DFT results

| Crystal | Case | Functional | Remark | Mean O 1s binding energy shift in the initial-state approximation, relative to the same atoms without the defect [eV] |
|---|---|---|---|---|
| amorphous Ga-Zn oxide (Ga:Zn = 1:2) | 10 O atoms (those within 4 Å of the defect) at an O vacancy (charge +2; the missing O was bonded to 2 Ga and 2 Zn; nearest metals Zn at 2.1 Å, Ga at 2.2 Å, Ga at 2.5 Å, Zn at 2.6 Å and Zn at 3.1 Å) | DFT-r2SCAN | not checked against measurements; a learned potential made the glass; includes a lasting rearrangement of the glass; without the cell's charged background, about 0.2 eV higher per unit of positive charge | 0.14 |
| amorphous ternary oxide containing indium and zinc in a mole ratio of 2 to 1 | 12 O atoms (those within 4 Å of the defect) at an O vacancy (charge +2; the missing O was bonded to 2 In and 1 Zn; nearest metals In at 2.1 Å, Zn at 2.4 Å, In at 3.0 Å, Zn at 3.0 Å and In at 3.2 Å) | DFT-r2SCAN | not checked against measurements; a learned potential made the glass; includes a lasting rearrangement of the glass; without the cell's charged background, about 0.2 eV higher per unit of positive charge | 0.01 |
| amorphous In-Ga oxide (In:Ga = 1:5) | 14 O atoms (those within 4 Å of the defect) at interstitial H (charge -1; as H on metal; nearest metals Ga at 1.5 Å, Ga at 2.7 Å, Ga at 2.9 Å, In at 3.2 Å and Ga at 3.3 Å) | DFT-r2SCAN | not checked against measurements; a learned potential made the glass; usually not the lowest form at this charge; includes a lasting rearrangement of the glass; without the cell's charged background, about 0.2 eV higher per unit of positive charge | -0.03 |
| amorphous In-Ga-Zn oxide (In:Ga:Zn = 3:1:1) | 13 O atoms (those within 4 Å of the defect) at an O vacancy (charge 0; the missing O was bonded to 2 In and 2 Zn; nearest metals Zn at 1.6 Å, Zn at 1.8 Å, In at 1.8 Å, In at 2.5 Å and Zn at 3.7 Å) | DFT-r2SCAN | not checked against measurements; a learned potential made the glass | 0.04 |